Computed values

crystal	space group	case	theory	remark	result
RuSi	Pm-3m	Ge on Ru's site, rich limits set by the pure elements or spontaneous vacancies, ignoring other compounds	optB86b-vdW on r2SCAN geometries	not checked against measurements; may not be converged with the cell's size	solution energy (Ru-rich, Ge from bulk Ge) 4.08 eV; solution energy (Si-rich, Ge from bulk Ge) 3.48 eV
clean (111) surface of Pt	-	reaction TiCl4 → TiCl3* + Cl* (dissociative adsorption), A = 1.07 nm² per surface cell	rev-vdW-DF2//r2SCAN+rVV10	not checked against measurements; its electronic state is in doubt	adsorption energy before reaction (negative if bound) -1.38 eV; reaction energy (from the separated reactants to the product) -1.31 eV
aqueous conversion of [Ce(C5H7O2)(H2O)6]³⁺ (square antiprismatic, singlet, ligand bound by 2 carbonyl O) to [Ce(C5H7O2)(H2O)7]³⁺ (capped square antiprismatic, singlet, ligand bound by 2 carbonyl O)	-	balanced by liquid water; ligand, in any protonation state: acetylacetonate	LC-ωPBE-D3(BJ)/SMD//B3LYP-D4 with no outer waters	not checked against measurements	standard Gibbs energy change at 25 °C 8.2 kJ/mol
the reaction Al(CH3)3Cl* + WO2Cl* → Al(CH3)2Cl* + WO2(CH3)Cl* on W(110)	-	-	rev-vdW-DF2	this method missed its lab check; a bond is so stretched that an adsorbate may be little more than its pieces; only an estimate, as no saddle converged	activation barrier from the separately adsorbed reactants 1.01 eV
m-O₂Zr	-	chlorine-magnesium pair (Cl_O–Mg_Zr), charge 0, spin 1/2, on the O site with 3 Zr at a mean 2.09 Å, about C1 symmetry, nucleus: O with 3 Zr at 2.06 to 2.17 Å, 2.56 Å from the atom with the most spin	r2SCAN on HSE06 geometries	this charge is never the stable one; the sign means little, as η is near 1	quadrupole coupling eQVzz/h of ¹⁷O 1.19 MHz
amorphous gallium zinc oxide with an atomic Ga:Zn ratio of 2:1	-	Zn atom (neighbours O at 1.87, 1.98, 1.99 and 2.10 Å; nearest metal Ga at 2.77 Å), quenched, defect-free, sample ID 7	r2SCAN ΔSCF	not checked against measurements; a learned potential made the glass	core-level Zn 2p binding-energy shift (relative to its element's mean in the defect-free film) 0.45 eV
F interstitial in amorphous In-Zn-O (In:Zn = 1:2)	-	site average	HISS + transition-state theory with r2SCAN prefactors	a learned potential made the glass; not checked against measurements; a lower hop is often missed; one hop doesn't show how mobile it is	log10 of the lowest-barrier hop's rate per second (charge -1, F moves to another place, at 100 °C) -0.6; log10 of the lowest-barrier hop's rate per second (charge -1, F moves to another place, at 250 °C) 3.3; log10 of the lowest-barrier hop's rate per second (charge -1, F moves to another place, at 400 °C) 5.4
indiffusion of atomic sulfur at the silicon/titanium-terminated Ti₅Si₃(0001) surface	-	2.1 S atoms/nm², from the lowest-energy site within 2.15 Å below the surface to the lowest-energy site at a depth of 2.15–4.3 Å	rev-vdW-DF2 + harmonic transition-state theory	not checked against measurements	log10 of the rate constant in s⁻¹ (200 °C) -25.1; log10 of the rate constant in s⁻¹ (300 °C) -18.5; log10 of the rate constant in s⁻¹ (400 °C) -13.8
the gas-phase dissociation GaMe2(iPr-amd)⁻ → GaMe(iPr-amd)⁻ + CH3	-	iPr-amd: N,N'-diisopropylacetamidinato	ωB97M-V//ωB97X-D3(BJ)	not checked against measurements; the ion is at best metastable; a dipole-bound anion wouldn't show in this basis	dissociation energy at 0 K 1.60 eV
otherwise H-covered Si0.75Ge0.25(001)-2×1	-	reaction Ge2H6(g) → GeH3* + GeH3* (dissociative adsorption) at the two atoms of one dimer (bare Si and bare Si), 2.41 nm² cell	rev-vdW-DF2//r2SCAN+rVV10	r2SCAN+rVV10 missed its lab check on barriers; a lower path may exist; a structure isn't fully relaxed; one random arrangement of the alloy	activation barrier (from the adsorbed state) 0.83 eV; transition-state energy (relative to the separated reactants) 0.32 eV; overall barrier (largest rise from any state to a later one) 0.83 eV
gaseous MgCp(NHtBu)⁻	-	doublet, anion of: (tert-butylamido)(cyclopentadienyl)magnesium	ωB97X-D3(BJ)	the ion is at best metastable	zero-point energy 5.998 eV
amorphous indium gallium zinc oxide with an atomic ratio of In:Ga:Zn = 3:1:2	-	interstitial H (charge 0; as H on metal; nearest metals In at 2.4 Å, Zn at 2.7 Å, Zn at 2.8 Å, Zn at 3.0 Å and In at 3.1 Å)	HSE06	not checked against measurements; a learned potential made the glass; the structure isn't a minimum in HSE06	energy relative to the mean of the two neighbouring charge states (positive if this form is never stable, counting only the hydride at -1) 2.37 eV
SiH₃SiHSiH₃ adsorbed on Si-terminated CoSi₂(111) precovered with 3.4 (EtCp) per nm²	-	in-plane cell area 1.49 nm²	optB88-vdW//rev-vdW-DF2	the same calculation in rev-vdW-DF2 missed its lab check on clean surfaces; an adsorbate has partly split; the layer has a lower arrangement that the search missed	formation energy (against SiH4(g) and H2(g)) 0.58 eV
amorphous Al₂O₃ sandwiched between Mo(110) electrodes with 6.2 additional O atoms/nm²	-	O vacancy (1.2 Å outside the electrode's outer plane; nearest its centre are Mo at 1.8 Å, Mo at 2.0 Å and Al at 2.2 Å) in a stack	PBEsol on r2SCAN geometries	atoms' shifts narrowly missed their lab check; one small model of the interface; the stack has a lower, rebuilt form	initial-state Mo 3d binding-energy shift caused by the defect (one atom 1.8 Å from the defect's centre) -0.15 eV; initial-state Mo 3d binding-energy shift caused by the defect (one atom 2.0 Å from the defect's centre) -0.17 eV; initial-state Al 2p binding-energy shift caused by the defect (one atom 2.2 Å from the defect's centre) -0.03 eV; initial-state O 1s binding-energy shift caused by the defect (one atom 2.4 Å from the defect's centre) 0.31 eV; initial-state Mo 3d binding-energy shift caused by the defect (one atom 2.5 Å from the defect's centre) -0.34 eV; initial-state O 1s binding-energy shift caused by the defect (one atom 2.7 Å from the defect's centre) 0.07 eV
bixbyite In₂O₃	Ia3̄	magnesium substitutional on indium, In site surrounded by 6 O atoms averaging 2.19 Å away, m_tot(q = 0) = 1 μB, m_tot(q = -1) = 0 μB, q = -1 not in its ground-state configuration	DD-r2SCAN	the same atoms are lower as another defect; such values missed their lab check	vertical emission energy if radiative (electron capture at charge 0) 0.75 eV
α-cristobalite SiO2(101) with 4.9 single silanols per nm²	-	C atom (in a molecule with no bond to the surface; bonded to 2 H, C and Si) of intact adsorbed Si(nPr)(OMe)3, coverage 0.61 per nm²	r2SCAN+rVV10	-	bond length C-H 1.10 Å; bond length C-C 1.53 Å; bond length C-Si 1.85 Å; height above the adsorbate-free surface's top heavy atom 3.9 Å